When ScTaMn4 in R3m, no. 160 is calculated with r2SCAN, the bulk modulus is 65 GPa.

We ran r2SCAN on Pr4Mn8GeSi3C4 in Pm, no. 6 and found that its density is 6.40 g/cm³, its energy above competing phases is 22 meV/atom and its states at Fermi level is 0.38 per eV per atom.

When CrHfO5 in Pnma, no. 62 is calculated with r²SCAN+rVV10, the density is 5.25 g/cm³, the energy above competing phases is 70 meV/atom and the cohesive energy is 6.08 eV/atom.

We ran r²SCAN+rVV10 on YMn2P2 in I4/mmm, no. 139 (remark: the magnetic order is undecided) and found that its net magnetic moment is 0.00 μB per atom.